Calculated properties

| Crystal | Symmetry | System | Theory | Remark | Result |
|---|---|---|---|---|---|
| C-type Sc<sub>2</sub>O<sub>3</sub> | - | interstitial manganese atom, minimum-energy geometry along the jump path | PBEsol | a rival form or path lies close; the supercell may bias an open shell's anisotropy; not checked against measurements | min eig(P<sub>ij</sub>), elastic dipole tensor, q = +3, E<sub>F</sub> − E<sub>VBM</sub> = 0 (positive for expansion) 6.6 eV; middle eigenvalue of the elastic dipole tensor, charge state +3, E<sub>F</sub> at the valence band maximum (positive for lattice expansion) 10.7 eV; largest elastic dipole eigenvalue at charge +3, Fermi energy at the valence-band maximum (positive if the lattice expands) 15.6 eV |
| hafnium oxide (HfO<sub>2</sub>) | Pca2<sub>1</sub>, No. 29 | tantalum substitutional on hafnium neighboring a scandium substitutional on hafnium, lowest formation energy configuration for each q | DD-r2SCAN | the supercell may bias an open shell's anisotropy; not checked against measurements | min eig(P<sub>ij</sub>), elastic dipole tensor, q = +1, E<sub>F</sub> − E<sub>VBM</sub> = 0 (positive for expansion) -8.6 eV; middle eigenvalue of the elastic dipole tensor, charge state +1, E<sub>F</sub> at the valence band maximum (positive for lattice expansion) -2.5 eV; largest elastic dipole eigenvalue at charge +1, Fermi energy at the valence-band maximum (positive if the lattice expands) -0.4 eV |
| wurtzite GaN | P63mc | As on N's site next to Cd on Ga's site, in its lowest form at each charge | DD-r2SCAN | not checked against measurements | P<sub>min</sub> (q = 0), lowest principal value of the elastic dipole tensor P<sub>ij</sub> (P > 0 for expansion) 23.2 eV; intermediate eigenvalue of the elastic dipole tensor in charge state 0 (positive for lattice expansion) 33.5 eV; largest principal value of the elastic dipole tensor in charge state 0 (positive for lattice expansion) 34.8 eV |
| beta-Ga<sub>2</sub>O<sub>3</sub> | - | zinc substitutional on gallium neighboring a sulfur substitutional on oxygen, lowest formation energy configuration for each q | DD-r2SCAN | not checked against measurements | min eig(P<sub>ij</sub>), elastic dipole tensor, q = +3, E<sub>F</sub> − E<sub>VBM</sub> = 0 (positive for expansion) 12.7 eV; middle eigenvalue of the elastic dipole tensor, charge state +3, E<sub>F</sub> at the valence band maximum (positive for lattice expansion) 21.9 eV; largest elastic dipole eigenvalue at charge +3, Fermi energy at the valence-band maximum (positive if the lattice expands) 42.0 eV |
| α-Al2O3 | R-3c | Zr on Al's site next to interstitial H, in its lowest form at each charge | HSE06 | the pair may not be bound; not checked against measurements | min eig(P<sub>ij</sub>), elastic dipole tensor, q = +2, E<sub>F</sub> − E<sub>VBM</sub> = 0 (positive for expansion) 14.0 eV; middle eigenvalue of the elastic dipole tensor, charge state +2, E<sub>F</sub> at the valence band maximum (positive for lattice expansion) 21.7 eV; largest elastic dipole eigenvalue at charge +2, Fermi energy at the valence-band maximum (positive if the lattice expands) 43.0 eV |
| argutite (GeO<sub>2</sub>) | - | osmium substitutional on germanium, lowest formation energy configuration for each q | r2SCAN | the supercell may bias an open shell's anisotropy; not checked against measurements | P<sub>min</sub> (q = 0), lowest principal value of the elastic dipole tensor P<sub>ij</sub> (P > 0 for expansion) 4.6 eV; intermediate eigenvalue of the elastic dipole tensor in charge state 0 (positive for lattice expansion) 8.8 eV; largest principal value of the elastic dipole tensor in charge state 0 (positive for lattice expansion) 15.6 eV |
| hafnon (HfSiO<sub>4</sub>) | - | yttrium substitutional on hafnium neighboring a phosphorus substitutional on silicon, lowest formation energy configuration for each q | HSE06 | not checked against measurements | min eig(P<sub>ij</sub>), elastic dipole tensor, q = -2, E<sub>F</sub> − E<sub>VBM</sub> = 0 (positive for expansion) 17.4 eV; middle eigenvalue of the elastic dipole tensor, charge state -2, E<sub>F</sub> at the valence band maximum (positive for lattice expansion) 19.5 eV; largest elastic dipole eigenvalue at charge -2, Fermi energy at the valence-band maximum (positive if the lattice expands) 28.6 eV |
| zinc-blende GaAs | F-43m | Si on As's site next to Si on As's site, in its lowest form at each charge | r2SCAN | the pair may not be bound | min eig(P<sub>ij</sub>), elastic dipole tensor, q = -2, E<sub>F</sub> − E<sub>VBM</sub> = 0 (positive for expansion) -0.6 eV; middle eigenvalue of the elastic dipole tensor, charge state -2, E<sub>F</sub> at the valence band maximum (positive for lattice expansion) -0.5 eV; largest elastic dipole eigenvalue at charge -2, Fermi energy at the valence-band maximum (positive if the lattice expands) -0.5 eV |